DFT results

We ran HISS on SeTe₂Ti₃ in R32 and found that its lowest zone-center optical phonon frequency (negative if imaginary) is 108.2 cm^-1.
We ran DFT (PBEsol) on ordered Sn₀.₅Ge₀.₅S₀.₅Te₀.₅ in R3m and found that its B_0 is 45 GPa.